Q: What does hybrid DFT (HSE06) give for ordered Ba0.5Sr0.5ZrO3 (No. 225)?
A: The computed band gap is 4.79 eV.

Task: estimate the hybrid DFT (HSE06) result for SnClF (tin(II) chloride fluoride) (No. 129).
Answer: computed band gap 3.28 eV

Task: estimate the hybrid DFT (HSE06) result for ordered AgIn0.5Al0.5Te2 (No. 82).
Answer: computed band gap 1.48 eV

Task: estimate the hybrid DFT (HSE06) result for FRhSe (No. 12).
Answer: computed band gap 1.97 eV

Q: What does hybrid DFT (HSE06) give for spinel MgTe4Y2?
A: The computed band gap is 1.32 eV.

Task: estimate the DFT (r2SCAN) result for ZnNH (zinc imide) (No. 198).
Answer: computed band gap 1.91 eV

Task: estimate the DFT (r2SCAN) result for Mo2O7Zn (No. 4).
Answer: computed band gap 3.80 eV

Task: estimate the HSE06+D3 result for TiOBr2 (C2/m).
Answer: computed band gap 2.49 eV